Calculated properties

ordered MgSn$_{0.5}$Si$_{0.5}$N$_2$ [P2$_1$], C replacing N (CN) (site 4 of 4), 1 out of 16; optB88-vdW (remark: doubtful: it includes the strain energy of another functional's geometry); substitutional energy 3.67 eV
ZnIn$_2$S$_2$Se$_2$ [P1], Ni replacing Zn (NiZn), 1 out of 5; DFT (PBEsol); substitutional energy 1.71 eV
Sc$_3$SiC [Pm-3m], Al replacing Si (AlSi), 1 out of 7; r²SCAN+SOC (remark: doubtful: it includes the strain energy of another functional's geometry); substitutional energy 0.25 eV
CsCl-type PdIn, Ru replacing Pd (RuPd), 1 out of 16; HSE06 hybrid DFT; substitutional energy 1.27 eV
δ-Al$_3$Ni$_2$, Sn replacing Al (SnAl) (11-fold site), 1 out of 18; MS-PBEl (remark: doubtful: it includes the strain energy of another functional's geometry); substitutional energy 0.53 eV
Cd5OS4 [I-4m2], Te substituting for S (site 2 of 2), 1 in 12; r²SCAN+D3(BJ) (remark: doubtful: it includes the strain energy of another functional's geometry); substitutional energy 1.02 eV
Sc$_2$GeTe [P6$_3$/mmc], Sb replacing Ge (SbGe), 1 out of 8; DFT (PBEsol); substitutional energy -0.40 eV
Ga$_6$N$_3$As$_2$Sb [Cm], Sn replacing Ga (SnGa) (site 4 of 6), 1 out of 18; r2SCAN meta-GGA; substitutional energy 0.43 eV
Mg$_3$La$_4$Ge [P4/mmm], Pb replacing Mg (PbMg) (14-fold site), 1 out of 12; r²SCAN+SOC; substitutional energy -1.48 eV
SrAu$_3$Si$_2$ [P-1], Ga replacing Si (GaSi) (6-fold site), 1 out of 8; r²SCAN+SOC (remark: doubtful: it includes the strain energy of another functional's geometry); substitutional energy -0.37 eV
L21 TiPd$_2$Sn, Co replacing Pd (CoPd), 1 out of 16; PET-OMat-S (machine-learned potential); substitutional energy 0.73 eV
C-type Lu$_2$Si$_2$O$_7$, Rh replacing Lu (RhLu), 1 out of 6; mBEEF (remark: doubtful: it includes the strain energy of another functional's geometry); substitutional energy 8.63 eV